Computed values

At the PBEsol+DMFT level, TiAl2 (Cmmm) shows a largest lasting moment of a d shell in the paramagnet of 0.131 μB, a largest instantaneous moment of a d shell of 1.649 μB and a mass enhancement of the quasiparticles of 1.154.
At the PBEsol+DMFT level, TaTiW2 (Fm-3m, no. 225) shows a largest lasting moment of a d shell in the paramagnet of 0.137 μB, a largest instantaneous moment of a d shell of 1.586 μB and a mass enhancement of the quasiparticles of 1.041.
According to PBEsol+DMFT, CrMg2N3 (C2/c, no. 15) has a largest lasting moment of a d shell in the paramagnet of 1.018 μB, a largest instantaneous moment of a d shell of 1.923 μB and a mass enhancement of the quasiparticles of 3.312.
According to PBEsol+DMFT, Hf2Mn2N (Cmmm) (on the lattice of Hf2Ti2N) has a largest lasting moment of a d shell in the paramagnet of 3.290 μB and a largest instantaneous moment of a d shell of 3.521 μB.
According to PBEsol+DMFT, CoPt3 (Pm-3m) has a largest lasting moment of a d shell in the paramagnet of 1.741 μB and a largest instantaneous moment of a d shell of 1.968 μB.
At the PBEsol+DMFT level, Ni3Se (Cmcm, no. 63) (lattice parameters set to Pd3Se values) shows a largest lasting moment of a d shell in the paramagnet of 0.732 μB, a largest instantaneous moment of a d shell of 1.038 μB and a mass enhancement of the quasiparticles of 4.644.
According to PBEsol+DMFT, CoGeSr2 (R3m, no. 160) (lattice parameters set to Sr2IrGe values) has a largest lasting moment of a d shell in the paramagnet of 0.422 μB, a largest instantaneous moment of a d shell of 1.436 μB and a mass enhancement of the quasiparticles of 1.415.
According to PBEsol+DMFT, TiOsFeAl (F-43m) has a largest lasting moment of a d shell in the paramagnet of 0.616 μB, a largest instantaneous moment of a d shell of 1.827 μB and a mass enhancement of the quasiparticles of 1.485.